Simulation summary

| crystal | symmetry | case | functional | remark | result |
|---|---|---|---|---|---|
| SrMgZn2Si2 | P-3m1, no. 164 | - | r2SCAN | - | density of states within about 0.2 eV of the Fermi energy 0.117 states/eV per atom; isotropically averaged Drude plasma energy 1.919 eV; basal-plane Drude plasma energy ħω_p 2.054 eV; intraband plasma frequency ω_p (E ∥ c) 1.614 eV; directionally averaged resistivity–mean free path product 76.86 10⁻¹⁶ Ω m²; in-plane ρλ product 66.79 10⁻¹⁶ Ω m² |
| VPd3Au2 | Cmmm, no. 65 | on the lattice of TiPd3Au2 | HSE06 | doubtful: the cell isn't fully relaxed | density of states within about 0.2 eV of the Fermi energy 0.296 states/eV per atom; spin polarisation of the electronic states near the Fermi level 20.48 %; maximum site-projected spin moment 2.391 Bohr magnetons |
| PtAu2 | C2/m | -1.2% uniaxial strain along [100] | HSE06 | - | density of states within about 0.2 eV of the Fermi energy 0.336 states/eV per atom; uniaxial stress (+ tensile, − compressive) -0.469 GPa |
| Pd4Au | Immm, no. 71 | - | r²SCAN+SOC | - | density of states within about 0.2 eV of the Fermi energy 1.675 states/eV per atom |
| TiNbRu2 | Cmcm, no. 63 | - | PBEsol | doubtful: the average over energy may be far from the value at the Fermi level itself, and can even change the other way | density of states within about 0.2 eV of the Fermi energy 1.018 states/eV per atom |
| Rh2AgGa3 | P4/mmm, no. 123 | - | PBEsol | - | density of states within about 0.2 eV of the Fermi energy 0.354 states/eV per atom; polycrystalline shear modulus in the Voigt-Reuss-Hill approximation 37.80 GPa; Young's modulus (Voigt–Reuss–Hill average) 104.5 GPa; elastic tensor component C11 218.3 GPa; elastic tensor component C12 121.3 GPa; elastic tensor component C13 131.2 GPa |
| V3Nb3Pt2 | R32, no. 155 | - | LAK | doubtful: the average over energy may be far from the value at the Fermi level itself, and can even change the other way | density of states within about 0.2 eV of the Fermi energy 1.326 states/eV per atom |
| MnCo2Al | Fm-3m, no. 225 | - | r2SCAN | doubtful: the average over energy may be far from the value at the Fermi level itself, and can even change the other way | density of states within about 0.2 eV of the Fermi energy 0.575 states/eV per atom |
| Nb3W | Fm-3m, no. 225 | - | PBEsol | - | density of states within about 0.2 eV of the Fermi energy 1.061 states/eV per atom; avg. Fermi velocity v_F 6.028 10⁵ m/s; polycrystalline shear modulus in the Voigt-Reuss-Hill approximation 46.04 GPa; Young's modulus (Voigt–Reuss–Hill average) 128.9 GPa; elastic tensor component C11 316.9 GPa; elastic tensor component C12 162.8 GPa |
| YRhIn2 | Cmcm, no. 63 | +0.8% biaxial strain in the (100) plane | HSE06 | - | density of states within about 0.2 eV of the Fermi energy 0.466 states/eV per atom; strain energy E_s 0.701 meV per atom; average in-plane stress (σ_xx + σ_yy)/2 (tensile > 0) 0.607 GPa |
| CaCr2As2 | P-3m1, no. 164 | - | HSE06 | not the ground state | density of states within about 0.2 eV of the Fermi energy 0.198 states/eV per atom; spin polarisation of the electronic states near the Fermi level 100 %; polycrystalline shear modulus in the Voigt-Reuss-Hill approximation 32.69 GPa; Young's modulus (Voigt–Reuss–Hill average) 83.44 GPa; elastic tensor component C11 107.7 GPa; elastic tensor component C12 51.96 GPa |
| Sc2Ag4Cu2B | I4/mmm, no. 139 | on the lattice of Sc2Rh4Cu2B | HSE06 | - | density of states within about 0.2 eV of the Fermi energy 0.481 states/eV per atom |
| Nb5Ni | Cmmm, no. 65 | at 20 GPa | vdW-DF3-opt1 | - | density of states within about 0.2 eV of the Fermi energy 0.903 states/eV per atom |
| ZrNbGaC | P-6m2, no. 187 | - | PBEsol | - | density of states within about 0.2 eV of the Fermi energy 0.341 states/eV per atom; polycrystalline shear modulus in the Voigt-Reuss-Hill approximation 97.67 GPa; Young's modulus (Voigt–Reuss–Hill average) 244.9 GPa; elastic tensor component C11 288.9 GPa; elastic tensor component C12 105.9 GPa; elastic tensor component C13 111.5 GPa |
| TaAl | P213, no. 198 | on the lattice of TaSn | PBEsol | - | density of states within about 0.2 eV of the Fermi energy 0.924 states/eV per atom |
| Pb5Ge3Si2 | R3m, no. 160 | on the lattice of Sn5Ge3Si2 | r2SCAN | doubtful | density of states within about 0.2 eV of the Fermi energy 0.382 states/eV per atom |
| TaPd2 | Immm, no. 71 | - | r2SCAN | doubtful: the average over energy may be far from the value at the Fermi level itself, and can even change the other way | density of states within about 0.2 eV of the Fermi energy 0.557 states/eV per atom |
| LiAu2ZnAl | P3m1, no. 156 | on the lattice of MgAu2ZnAl | LAK | - | density of states within about 0.2 eV of the Fermi energy 0.341 states/eV per atom |
| ScHfIrPd | F-43m, no. 216 | - | rSCAN | - | density of states within about 0.2 eV of the Fermi energy 0.609 states/eV per atom; avg. Fermi velocity v_F 4.792 10⁵ m/s |
| Cu3Au2Sn | C2/m, no. 12 | -3% biaxial strain in the (010) plane | r²SCAN+SOC | - | density of states within about 0.2 eV of the Fermi energy 0.303 states/eV per atom; strain energy E_s 4.712 meV per atom; average in-plane stress (σ_xx + σ_yy)/2 (tensile > 0) -1.777 GPa |
| NiCuSb2 | P-3m1, no. 164 | -1% biaxial strain in the (11-20) plane | SCAN+rVV10 | - | density of states within about 0.2 eV of the Fermi energy 0.353 states/eV per atom; avg. Fermi velocity v_F 7.817 10⁵ m/s; strain energy E_s 2.799 meV per atom; average in-plane stress (σ_xx + σ_yy)/2 (tensile > 0) -2.269 GPa |
| CuSnAsTe | R3m, no. 160 | - | PBEsol | - | density of states within about 0.2 eV of the Fermi energy 0.207 states/eV per atom; avg. Fermi velocity v_F 4.835 10⁵ m/s |
| Ti6LiAs2 | P-62m, no. 189 | - | r2SCAN | - | density of states within about 0.2 eV of the Fermi energy 0.871 states/eV per atom |
| Pt3TeSSe4 | P3m1, no. 156 | +2% biaxial strain in the (0001) plane, other dimensions held | MS0 | - | density of states within about 0.2 eV of the Fermi energy 0.205 states/eV per atom |
| Ti3Ir2NiAl3 | P-62m | +4.5% biaxial strain in the (0001) plane, other dimensions held | r²SCAN+rVV10 | - | density of states within about 0.2 eV of the Fermi energy 0.319 states/eV per atom; strain energy E_s 75.10 meV per atom; average in-plane stress (σ_xx + σ_yy)/2 (tensile > 0) 16.39 GPa |
| InAu2Sb | R-3m, no. 166 | +1.6% uniaxial strain along [1-100] | LDA | doubtful: it relaxed to a cell whose proportions differ from the given one's by over 8% | density of states within about 0.2 eV of the Fermi energy 0.396 states/eV per atom; avg. Fermi velocity v_F 11.25 10⁵ m/s; strain energy E_s 0.460 meV per atom; uniaxial stress (+ tensile, − compressive) 0.316 GPa |
| WCl3 | R-3c | - | mTASK | doubtful: a missing or small moment may come from starting with too little spin, or none | density of states within about 0.2 eV of the Fermi energy 0.776 states/eV per atom |
| MgYSiGe2 | P3m1 | - | MS-B86bl | - | density of states within about 0.2 eV of the Fermi energy 0.300 states/eV per atom |
| MoVSe2Te2 | P3m1 | - | LDA | - | density of states within about 0.2 eV of the Fermi energy 0.318 states/eV per atom; spin polarisation of the electronic states near the Fermi level -27.12 %; maximum site-projected spin moment 0.737 Bohr magnetons |
| CSi3Ge4 | P3m1, no. 156 | - | PBEsol+SOC | - | density of states within about 0.2 eV of the Fermi energy 0.102 states/eV per atom |
| MnP-type tungsten phosphide | Pnma, no. 62 | +4.5% biaxial strain in the (001) plane, other dimensions held | vdW-DF3-opt2 | - | density of states within about 0.2 eV of the Fermi energy 0.532 states/eV per atom; strain energy E_s 71.33 meV per atom; average in-plane stress (σ_xx + σ_yy)/2 (tensile > 0) 16.09 GPa |
| Ti2GaP | Cmcm, no. 63 | - | BEEF-vdW | - | density of states within about 0.2 eV of the Fermi energy 0.587 states/eV per atom |